First-principles data

monoclinic zinc metastannate (space group C2/m, No. 12) by PBE -> a 13.04 Å, length of lattice vector b 3.276 Å, unit-cell parameter c 6.174 Å, density 6.026 g/cm³, mean NN distance 1.988 Å, lattice angle β of the conventional cell 104.2 deg
Sc2In2AlN5 (space group R3m), neutral Al-on-In antisite (site 1 of 2), 40-atom cell by PBEsol -> computed widest DOS gap near the Fermi level EF 0.911 eV, computed energy separation between the highest filled and lowest empty states 0.911 eV
PdTa2S3TeSe2, 2D slab by AM05 (remark: doubtful) -> E_vac − EF 5.25 eV
ThCr2Si2-type BaRh2As2, N_i^{0} center, 25-atom supercell by optB88-vdW -> DOS within ~0.4 eV of EF 0.505 states/eV per atom